First-principles data

ωB97X-D3(BJ) predicts that the product complex of the gas-phase protolysis Ir(hfac)(CO)2 + HCl → IrCl(CO)2 + Hhfac (singlet; Hhfac: hexafluoroacetylacetone (enol), hfac: hexafluoroacetylacetonate) has a S_rel (298 K, 1 bar, separated reactants as zero) of -132.3 J/(mol K) and a q_Hirshfeld (first reactant fragment) of 0.11 e.